* RbKP6 (P4/nbm): DFT-r2SCAN (remark: doubtful) conduction-band effective mass 0.65 m_e